Simulation summary

* Ru₂Ir₃Zn intermetallic (P4/mmm, #123), (101) facet, 13.1 Å film: r²SCAN+SOC computed Eg 0.00 eV